Simulation summary

When the reaction Ru(dmbd)* → Ru* + dmbd* on Ru/Si-terminated CsCl-type RuSi(110) (dmbd: 2,3-dimethylbutadiene) is calculated with harmonic transition-state theory on rev-vdW-DF2 (remark: this method missed its lab check on barriers; the barrier may be too low, as DFT didn't follow the whole path; DFT didn't follow the whole path; the saddle is mainly another motion than the bond's breaking), the log10(kf/s⁻¹) at 200 °C is -7.4, the log10(kf/s⁻¹) at 300 °C is -3.8, the log10(kf/s⁻¹) at 400 °C is -1.3 and the log10(k_rev/s⁻¹) at 300 °C, per site at unit coverages is 7.0.

When germanium-doped tetragonal-phase ZrO2 (P42/nmc), doping level 6.25% of cation sites (lattice-matched to the polar phase's (001) plane under -2% biaxial strain, own minimum-energy orientation, cation disorder from a single Zr30Ge2O64 SQS) is calculated with DFT-r2SCAN (remark: not checked against measurements), the ⟨ε∞⟩ is 5.02.